Computed values

r2SCAN+rVV10 predicts that the reaction O-H* + ZnEt2 → O-ZnEt* + C2H6 (first ligand exchange) on OH-terminated amorphous Al2O3 (7.2 OH/nm²) (1.11 nm² cell) (remark: one patch of a glass that a learned potential made) has a length of the new Zn-O bond in the product of 1.95 Å.